First-principles data

At the r²SCAN+rVV10 level, an adsorbed Ir monomer on fully Cl-capped Si(111) (one Cl per topmost Si) (remark: the saddle lies beneath the surface; may depend on the cell and k-mesh) shows a distance to the nearest Si atom (at the easiest hop's saddle) of 2.29 Å, a height above the clean surface's outermost atom (at the easiest hop's saddle) of -3.21 Å and a magnitude of its Hirshfeld spin moment (at the easiest hop's saddle) of 0.10 μB.